formula; system; method; remark; result
amorphous Ga-Zn oxide (Ga:Zn = 2:1); "O atom (bonded to 1 Ga and 2 Zn; 3.06 Å from the defect) at an O vacancy holding one H (charge +1; as H on metal; the missing O was bonded to 2 Ga and 1 Zn; nearest metals Zn at 1.9 Å, Ga at 2.0 Å, Ga at 2.5 Å, Ga at 3.1 Å and Ga at 3.2 Å)"; r2SCAN; "such values missed their lab check; a learned potential made the glass"; "C_Q (e²qQ/h) of ¹⁷O 5.54 MHz; electric field gradient asymmetry parameter 0.60"
amorphous GaZnO_x (Ga/Zn = 1/2); "O atom (bonded to 1 Ga and 3 Zn; to 1 Ga and 2 Zn without the defect; 3.69 Å from the defect) at an O vacancy (charge +2; the missing O was bonded to 1 Ga and 2 Zn; nearest metals Zn at 2.1 Å, Zn at 2.1 Å, Ga at 2.5 Å, Zn at 2.9 Å and Zn at 3.3 Å)"; r2SCAN; "such values missed their lab check; a learned potential made the glass; includes a lasting rearrangement of the glass"; "C_Q (e²qQ/h) of ¹⁷O -3.08 MHz; electric field gradient asymmetry parameter 0.71"
amorphous InGaO_x (In/Ga = 1/5); "O atom (bonded to 3 Ga; 2.87 Å from the defect) at an O vacancy (charge 0; the missing O was bonded to 3 Ga; nearest metals Ga at 1.4 Å, Ga at 1.7 Å, Ga at 2.1 Å, Ga at 3.1 Å and Ga at 3.6 Å)"; HSE06 on r2SCAN geometries; "such values missed their lab check; a learned potential made the glass"; C_Q (e²qQ/h) of ¹⁷O 5.79 MHz
amorphous In-Ga oxide (In:Ga = 2:1); "O atom (bonded to 2 In and 1 Ga; to 3 In and 1 Ga without the defect; 2.79 Å from the defect) at an O vacancy (charge +2; the missing O was bonded to 4 In; nearest metals In at 2.3 Å, In at 2.3 Å, In at 2.5 Å, In at 2.7 Å and Ga at 3.8 Å)"; LAK on r2SCAN geometries; "such values missed their lab check; a learned potential made the glass; the sign means little, as η is near 1"; C_Q (e²qQ/h) of ¹⁷O -4.14 MHz